Calculated properties

## hexagonal Ta$_{4}$SiC$_{2}$As (P$\bar{6}$m2, #187)
vdW-DF2 results
mean density of states in a window of roughly ±0.2 eV centred on E$_{F}$: 0.273 states/eV per atom

## rhombohedral Ge$_{5}$C$_{3}$ (R3m, #160)
rev-vdW-DF2 results
mean density of states in a window of roughly ±0.2 eV centred on E$_{F}$: 0.187 states/eV per atom

## cubic Co$_{3}$NiMn$_{4}$ (Im$\bar{3}$m, #229)
MS0 results
mean density of states in a window of roughly ±0.2 eV centred on E$_{F}$: 0.586 states/eV per atom
spin polarization around the Fermi energy: 76.54 %
max. atomic spin moment m$_{s}$: 3.234 μ_B

## hexagonal Hf$_{2}$GaN (P6$_{3}$/mmc, #194), +0.5% strain applied along the [1$\bar{1}$00] axis
DFT-r2SCAN results
mean density of states in a window of roughly ±0.2 eV centred on E$_{F}$: 0.288 states/eV per atom
strain energy: 0.296 meV per atom
uniaxial tensile stress (negative in compression): 1.290 GPa